Simulation summary

compound & system & method & remark & result \\
\hline
α-cristobalite SiO2(101) with 4.9 single silanols per nm² & band of the Hf-O stretch of OH bonded to Hf (mixed with the bend of OH bonded to Hf; the 3rd highest in wavenumber of 3 such; 2 modes per cell) at the reacting site before the step Hf-O-H* + InMe3 → Hf-O-InMe2* + CH4 (earlier: HfCl4 binds at O-H and loses Cl as HCl, then H2O replaces the grafted group's Cl with OH, releasing HCl (three times)), 1.6 nm² cell & PBEsol & not checked against measurements & IR intensity per cell from the dynamic dipole normal to the surface 2.5 km/mol \\
hydroxyl-covered monoclinic HfO$_2$(001) with 7.6 bridged OH groups per nm² & band of the antisymmetric Hf-O stretch of O bonded to two Hf and Mo (mixed with the skeletal bend at Mo bonded to Cl and five O; skeletal bend at Hf bonded to seven O; one mode per cell) at the reacting site after the step O-H* + MoO2Cl2 → O-MoO2Cl* + HCl, 1.1 nm² cell & rev-vdW-DF2 & not checked against measurements; the product may have lower forms; less sure, as it couples to atoms that were held & IR intensity per cell from the dynamic dipole normal to the surface 42 km/mol \\
(001) face of silicon (2×1 structure, rest of the surface covered with H) & band of the Si-H stretch of SiH bonded to Ge and two Si (one mode per cell) at the reacting site after the step Ge2H6(g) → Ge2H5* + H* (at the two atoms of one dimer (bare Si and bare Ge)), 2.4 nm² cell & r2SCAN+rVV10 & not checked against measurements; the product may have lower forms & IR intensity per cell from the dynamic dipole normal to the surface 19 km/mol \\
amorphous InGaZnO$_4$ with 6.9 OH/nm² & band of the bend of OH bonded to Ga (the lower in wavenumber of 2 such; one mode per cell) at the reacting site before the step O-H* + O-AlMe2* → (O)2AlMe* + CH4 (earlier: AlMe3 monomer binds at O-H and loses Me as CH4), 1.2 nm² cell & PBEsol & not checked against measurements; one small patch, and a learned potential made the glass; rough, from few k-points & in-plane infrared intensity I$_x$ + I$_y$ per cell 200 km/mol \\